DFT results

PBEsol gives MgCu2SiO4 [C2/m] a lowest optical phonon frequency at Γ (imaginary shown as negative) of 115.4 cm^-1, a mean high-frequency relative permittivity of 5.728 and a n_∞ (orientational average) of 2.393.
Stillinger-Weber (force field) predicts that Zn2Cd3Te5 [I-4m2] has a lowest optical phonon frequency at Γ (imaginary shown as negative) of 37.10 cm^-1.
r2SCAN gives Bi2AuGa [R3m] a lowest optical phonon frequency at Γ (imaginary shown as negative) of 24.86 cm^-1.
LDA predicts that ZnLiCsF6 [P312] (fixed CsLiHgF6 cell) has a lowest optical phonon frequency at Γ (imaginary shown as negative) of 53.06 cm^-1.
MACE-MPA-0 (machine-learned potential) gives Al2Ga3As3P2 [Cm] (shear strain of +0.75% between the [001] and [010] directions) a lowest optical phonon frequency at Γ (imaginary shown as negative) of 71.07 cm^-1.
r2SCAN gives ScSr2O3Cl [P4/nmm] (uniaxial [110] strain of +3%) a lowest optical phonon frequency at Γ (imaginary shown as negative) of 22.52 cm^-1, a mean high-frequency relative permittivity of 3.557 and a n_∞ (orientational average) of 1.886.
vdW-DF2 predicts that SnHf2SSe5 [Cm] (uniaxial [010] strain of +2%) has a lowest optical phonon frequency at Γ (imaginary shown as negative) of 31.28 cm^-1.
PBEsol gives AlNiSr2 [R3m] a lowest optical phonon frequency at Γ (imaginary shown as negative) of 67.28 cm^-1.